## NbRu2IrO8 (Imm2), at 2.5 GPa
r2SCAN+D3(BJ)-ATM results
mean atomic volume: 10.7 Å3/atom

## Ti2PdAu (Pmm2)
PBEsol results
mean atomic volume: 15.6 Å3/atom